ordered Hf0.5Ti0.5Ir2Zn [I-4m2], +1.6% biaxial strain in the (001) plane
functional: GAM
density of states within about 0.4 eV of the Fermi level: 0.386 states/eV per atom

cesium monouranate (Cs2UO4) [Cmmm], +3% uniaxial strain along [100]
functional: PET-OMat-S (machine-learned potential)
volume: 27.9 Å³/atom